DFT results

Task: estimate the BEEF-vdW result for SnGe6C [Cm].
Answer: ΔEf 0.31 eV/atom

Task: estimate the HSE result for CoIr2Ru2 [Immm] (remark: doubtful).
Answer: ΔEf 0.03 eV/atom

Q: What does HSE give for Ag5Sr [F-43m]?
A: The density of states within about 0.4 eV of the Fermi energy is 0.376 states/eV per atom.

Task: estimate the GGA-PBEsol result for Y3Ru2Cd [P4/mmm].
Answer: ΔEf -0.34 eV/atom

Task: estimate the GGA-PBEsol result for PtMgBaGe2 [I-4m2].
Answer: mean atomic volume 21.5 Å3/atom

Q: What does r²SCAN give for LaNi2Ge2 [I4/mmm]?
A: The lowest zone-center optical phonon frequency (negative if imaginary) is 22.07 cm-1.

Task: estimate the PBEsol+SOC result for Al2SnFe3 [P4/mmm].
Answer: magnetic moment 0.19 Bohr magnetons per atom

Q: What does HSE give for MnPdO2 [R-3m]?
A: The largest atomic spin magnetic moment is 3.712 Bohr magnetons.

Task: estimate the DFT-LDA result for YInF6 [Fm-3m].
Answer: ΔEf -3.48 eV/atom

Task: estimate the PBE0 result for RbFeO6Cl [P312].
Answer: mean atomic volume 13.4 Å3/atom

Q: What does r²SCAN give for ordered Sn0.5Ge2.5C [Cmm2] (external pressure of 8 GPa) (remark: doubtful: the cell's symmetry or starting geometry may have kept it from a lower structure; without LO-TO splitting)?
A: The highest optical phonon frequency at Γ is 660 cm-1.

Task: estimate the PET-OMAD-S (machine-learned potential) result for CuYSrS3 [Cmcm].
Answer: bulk modulus 59 GPa